Simulation summary

the reaction Al(N(CH3)2)2(acac)* → Al(N(CH3)2)2* + acac* on Al/Rh-terminated RhAl(110), acac: acetylacetonate / rev-vdW-DF2 (remark: this method puts whole depositions too far uphill) / reaction energy at infinite separation of the adsorbed species: 0.37 eV
the reaction Ru(chd)(CO)3* + O* → Ru(chd)(CO)2* + CO2* on Ru(0001) precovered with 7.5 O per nm², 1.59 nm² cell, chd: 1,3-cyclohexadiene / r²SCAN+rVV10//rev-vdW-DF2 (remark: the same calculation in rev-vdW-DF2 missed its lab check on clean surfaces' barriers; the barrier may be too low, as DFT didn't follow the whole path; DFT didn't follow the whole path) / E_a relative to separately adsorbed reactants: 2.18 eV
amorphous SiO₂ with 4.1 OH/nm², reaction OH* + MeSH → SMe* + H2O (MeSH = methanethiol), 1.45 nm² cell, gas at 10 Pa / transition-state theory on HSE06-D3(BJ)//r²SCAN+rVV10 (remark: not checked against measurements; one patch of a glass that a learned potential made; the reference surface relaxed to a lower form; the slab has a lower form) / Arrhenius-form activation energy for release of the gaseous product from the surface at 250 °C: 0.27 eV / log10 of the first-order rate constant for desorption of the gaseous product in s⁻¹ at 250 °C: 12.5
diamond cubic silicon in Fd3̄m, cubic, F–Al complex (Fᵢ–Al_Si), in its lowest form at each charge / HSE06 hybrid DFT / change in defect formation energy at -1.5% volumetric strain under hydrostatic deformation, charge state 0: 163 meV / change in defect formation energy at +1.5% volumetric strain under hydrostatic deformation, charge state 0: -159 meV / change in defect formation energy at -2% biaxial strain in the (001) plane, most favorable orientation, charge state 0: 264 meV / change in defect formation energy at +2% biaxial strain in the (001) plane, most favorable orientation, charge state 0: -274 meV / strain-induced shift in formation energy for the lowest-energy defect orientation, uniaxial stress along [110], -1% strain, q = 0: 30 meV / strain-induced shift in formation energy for the lowest-energy defect orientation, uniaxial stress along [110], +1% strain, q = 0: -96 meV
H-containing amorphous SiBCN (8 at.% H, simulated as Si₂₈B₂₄N₅₄C₈H₁₀), one triplet O2 molecule, at one cell's bottleneck, in a ring of 7 Si, 4 B and 11 N atoms, centred 1.86 Å from the nearest atom of the undisturbed glass, closest contact O to H 2.14 Å / PBE0-D3(BJ) on r²SCAN+rVV10 geometries (remark: not checked against measurements; the glass is a bond-switching model; the search can miss sites where the gas takes an electron or reacts; for the intact gas, which may also react with the glass; counted from a lower form of the glass) / migration energy E_m (deepest site to the peak of the lowest-barrier path across the glass): 1.10 eV
sinoite (disilicon dinitride oxide), Ga-on-Si substitution / HSE06 hybrid DFT (remark: a further charge may be stable; a lower state may be missing; not checked against measurements) / lowest stable net charge: -3 e
2Al+1Ga-backed N dangling-bond trap near Si₃N₄ on polar-face Al₀.₂₅Ga₀.₇₅N, 0.8 Å into the Al0.25Ga0.75N from interface 2, the N face, (000-1), of Al0.25Ga0.75N against Si3N4, total charge 0, reaction: N-H + H′2 → N-H′ + HH′ / r2SCAN meta-GGA (remark: one path at one site in one model; an end point may not be fully relaxed; more than one step, with one saddle converged; not checked against measurements) / saddle-point energy measured from the neutral passivated site and a gas-phase H₂ molecule at infinite separation: 1.21 eV
an adlayer of CuCp on Al-terminated θ-CuAl2(001), 1.83 nm² cell / rev-vdW-DF2 (remark: not checked against measurements; the surface itself rearranges) / adlayer formation energy per adsorbate at 3.8/nm², with bulk Cu, gaseous CH₄ and gaseous H₂ as reference states: 5.57 eV / adlayer formation energy per adsorbate at 4.4/nm², with bulk Cu, gaseous CH₄ and gaseous H₂ as reference states: 5.68 eV / adlayer formation energy per adsorbate at 4.9/nm², with bulk Cu, gaseous CH₄ and gaseous H₂ as reference states: 5.87 eV / adlayer formation energy per adsorbate at 5.5/nm², with bulk Cu, gaseous CH₄ and gaseous H₂ as reference states: 5.99 eV
gaseous SiH3(NHtBu)⁺, doublet, cation of: (tert-butylamino)silane / ωB97X-D3(BJ) / net atomic charge of silicon in the Hirshfeld scheme: 0.47 e / Hirshfeld charge on each terminal H atom bonded to the central Si: -0.03 e / Hirshfeld charge on the tert-butylamido ligand: 0.61 e / Hirshfeld atomic spin population of silicon: 0.04 / Hirshfeld N_α − N_β for each terminal H on the central Si: 0 / Hirshfeld spin population on the tert-butylamido ligand: 0.91
initially bare Al(110), after adsorbing 8.9 Cl per nm², removal of one surface atom as AlCl(g), 0.90 nm² cell / RPBE//r²SCAN+rVV10 (remark: not checked against measurements; a rebuilt layer, which a real surface needn't reach; an upper bound) / ΔE_removal at the most favorable site found, with any ligands drawn from the surface: 1.32 eV
fluorinated silicate glass (SiOF) containing 7 at.% F (Si₃₆F₈O₆₈ cell), reaction Si-F + H2O → Si-OH + HF of one molecule with one Si-F bond, at one 1.58 Å bond picked for a low transition state, with the attacked Si bonded to 1 F and 3 O, and the leaving F to 1 Si, at the transition state / r²SCAN+rVV10 (remark: the glass is a bond-switching model) / imaginary wavenumber ν̃‡ with the spectator glass atoms fixed: 430 cm⁻¹ / d(Si–F) between the attacked and leaving atoms: 2.07 Å / d(Si–O) between the attacked atom and the O from the molecule: 1.74 Å / O(molecule)–H(transferred) distance: 1.10 Å / distance between the leaving-group fluorine and the transferring hydrogen: 1.30 Å
an extra O atom in amorphous TaC, in one cell, at the highest saddle of the easiest endless path, with nearby atoms Ta 1.89, Ta 2.03, C 2.30 Å away / r2SCAN meta-GGA (remark: a learned potential made the glass) / Bader charge on O: -1.18 e / approximate partial atomic volume of oxygen: 13.0 Å³ / largest shift in a host atom's position (one carbon atom): 1.65 Å